Calculated properties

According to SevenNet-0 (machine-learned potential), CuAl2Se3Cl in Cm has a lowest optical-branch frequency at the BZ center (negative for an imaginary mode) of 57.94 1/cm.

At the bond-order (force field) level, ordered Cd₀.₅Zn₀.₅Te in Pmm2 (ε_biax = +1% in the (001) plane) shows a lowest optical-branch frequency at the BZ center (negative for an imaginary mode) of 35.89 1/cm.

At the HSE06 level, ZnNiY₂C in P4/mmm shows a lowest optical-branch frequency at the BZ center (negative for an imaginary mode) of 67.82 1/cm.

According to PET-OMat-S+D3(BJ) (machine-learned potential), N₂S₃O₂ in C2/c (P = 6 GPa) has a lowest optical-branch frequency at the BZ center (negative for an imaginary mode) of 47.16 1/cm.

According to LDA, α-titanium has a lowest optical-branch frequency at the BZ center (negative for an imaginary mode) of 100.8 1/cm.

At the PBEsol level, PbAg₂SrS₄ in I4̄2m shows a lowest optical-branch frequency at the BZ center (negative for an imaginary mode) of 53.11 1/cm.

According to PET-MAD-S 1.6 (machine-learned potential), RhLiS₂ in P3̄m1 has a lowest optical-branch frequency at the BZ center (negative for an imaginary mode) of 195.9 1/cm.

According to PBEsol, InZn₃Eu in I4mm has a lowest optical-branch frequency at the BZ center (negative for an imaginary mode) of 39.68 1/cm.

At the PBEsol level, ordered Mg₀.₂Zn₀.₈Se₀.₆Te₀.₄ in R3m shows a lowest optical-branch frequency at the BZ center (negative for an imaginary mode) of 25.61 1/cm.

According to r2SCAN, GaAl4P5 in Imm2 has a lowest optical-branch frequency at the BZ center (negative for an imaginary mode) of 97.54 1/cm, a κl,avg (300 K) of 44.17 W/m-K and a directionally averaged lattice thermal conductivity at 300 K without isotope scattering of 44.92 W/m-K.

At the vdW-DF-cx level, SnAu₂Cd in Fm3̄m shows a lowest optical-branch frequency at the BZ center (negative for an imaginary mode) of 72.21 1/cm.

At the PBEsol level, InPdPt in C2/m (+1.8% [010]/[001] shear strain) shows a lowest optical-branch frequency at the BZ center (negative for an imaginary mode) of 73.94 1/cm.

At the r2SCAN level, Rh3PtAl4 in Pmmm shows a lowest optical-branch frequency at the BZ center (negative for an imaginary mode) of 96.47 1/cm.

At the PBEsol level, AgCdCl₃ in P3̄1m shows a lowest optical-branch frequency at the BZ center (negative for an imaginary mode) of 31.75 1/cm, a one-third of the trace of the high-frequency dielectric tensor of 4.016, a mean long-wavelength refractive index of 2.004 and a birefringence Δn (ne − no) of -0.144.

At the rVV10 level, copper selenite (CuSeO₃) in P1̄ (P = 4 GPa) (remark: not the ground state) shows a lowest optical-branch frequency at the BZ center (negative for an imaginary mode) of 95.11 1/cm.

According to HSE06, AlInZnZr in Pmmm has a lowest optical-branch frequency at the BZ center (negative for an imaginary mode) of 124.2 1/cm.

According to PBEsol, ZnNaKO₂ in C2/c has a lowest optical-branch frequency at the BZ center (negative for an imaginary mode) of 48.74 1/cm.

According to LDA, ScLiBr₄ in P2/m has a lowest optical-branch frequency at the BZ center (negative for an imaginary mode) of 70.40 1/cm.

At the PET-MAD-S 1.6 (machine-learned potential) level, silver hexafluoroantimonate (AgSbF₆) in R3̄ (P = 12 GPa) shows a lowest optical-branch frequency at the BZ center (negative for an imaginary mode) of 58.32 1/cm.

At the rVV10 level, VMoS₃Se in P3m1 shows a lowest optical-branch frequency at the BZ center (negative for an imaginary mode) of 28.71 1/cm.

At the HSE06 level, ordered Cd₀.₂₅Zn₀.₇₅S in P4̄m2 shows a lowest optical-branch frequency at the BZ center (negative for an imaginary mode) of 58.62 1/cm.

According to HISS, RhAu in P6̄m2 (lattice parameters set to IrRh values) has a lowest optical-branch frequency at the BZ center (negative for an imaginary mode) of 128.1 1/cm.

According to r2SCAN, Li2CdSiSe4 in I-4 (-2.4% uniaxial strain along [100], other dimensions held) has a lowest optical-branch frequency at the BZ center (negative for an imaginary mode) of 57.21 1/cm.

According to PET-MAD-S 1.6 (machine-learned potential), Cu₂RuTa in I4/mmm has a lowest optical-branch frequency at the BZ center (negative for an imaginary mode) of 132.6 1/cm.

At the r2SCAN level, potassium metagallate (KGaO₂) in Pna2₁ (lattice parameters set to KAlO₂ values) shows a lowest optical-branch frequency at the BZ center (negative for an imaginary mode) of 49.53 1/cm.

According to PET-MAD-S 1.6 (machine-learned potential), GaAl2N3 in I4/mmm (at 5 GPa) has a lowest optical-branch frequency at the BZ center (negative for an imaginary mode) of 210.9 1/cm, a κl,avg (300 K) of 25.76 W/m-K, a basal-plane (⊥ c) lattice thermal conductivity at T = 300 K of 28.09 W/m-K, a lattice contribution to the c-axis thermal conductivity at 300 K of 21.09 W/m-K and a directionally averaged lattice thermal conductivity at 300 K without isotope scattering of 25.95 W/m-K.

According to MACE-MPA-0 (machine-learned potential), Zr₄O in Pm3̄m has a lowest optical-branch frequency at the BZ center (negative for an imaginary mode) of 34.52 1/cm.

According to PBEsol, AlSc₂N₃ in Cmcm has a lowest optical-branch frequency at the BZ center (negative for an imaginary mode) of 105.9 1/cm.

At the PBEsol level, hexagonal diamond tin in P6₃/mmc (ε_biax = -1.5% in the (0001) plane) shows a lowest optical-branch frequency at the BZ center (negative for an imaginary mode) of 25.52 1/cm.

According to r2SCAN, ZrSc₂Ba₃O₉ in P3̄m1 (ε_biax = +1.5% in the (112̄0) plane) has a lowest optical-branch frequency at the BZ center (negative for an imaginary mode) of 79.46 1/cm.

At the rVV10 level, FeNO₂F₆ in Cmmm (P = 6 GPa) shows a lowest optical-branch frequency at the BZ center (negative for an imaginary mode) of -38.45 1/cm.

At the rigid-ion Morse (force field) level, Sn₂ScLiO₆ in R3 (ε_[0001] = +1.2%, uniaxial) shows a lowest optical-branch frequency at the BZ center (negative for an imaginary mode) of 161.2 1/cm.